First-principles data

Crystal; Symmetry; Method; Remark; Total magnetic moment per atom [Bohr magnetons per atom]
V₂Ti₄LaSr₄NaN₁₂; P4mm; DFT-PBEsol; -; 0.0
BiCrMg₂; Cmmm; r2SCAN+rVV10; -; 0.0
Ti2Ta4VCr11; P3m1; DFT-r2SCAN; -; 0.0
Ba₃B₁₆O₈; C2; DFT-r2SCAN; -; 0.0
CuNbSiSb; Cmcm; DFT-r2SCAN; -; 0.0
Cu3Be2O5; P-4m2; r2SCAN+U; -; 0.0
CrLu₃Pr₃SbTe; P6̄; DFT-r2SCAN; 4f moments left out; 0.0
Ti6S; Cmcm; DFT-r2SCAN; -; 0.0
ZnNiRuO4; Imma; r2SCAN+U; -; 0.0
W₄Ta₂Hf; I4/mmm; DFT-r2SCAN; -; 0.0
Bi₄O₇; P1̄; DFT-r2SCAN; -; 0.0
Ta₂MnMgSe₆; P1; r2SCAN+rVV10; the magnetic order is undecided; 0.2